DFT-r2SCAN run on orthorhombic Pca2₁ ZrO2, (111) film, +2% biaxial strain, homogeneous switching via Pbcm with O crossing the cation planes (remark: not checked against measurements) finished: switching barrier = 162.0 meV per formula unit, spontaneous polarization (half the charge switched along c) = 72.5 μC/cm²
DFT (LDA) run on Si-alloyed polar Pca2₁ HfO2 with Si on 3.12% of cation sites, σ = 0, Hf31SiO64 SQS (one configuration), lowest path found for P reversal of 32 f.u., no constraint on the path (remark: not checked against measurements) finished: switching barrier = 35.0 meV per formula unit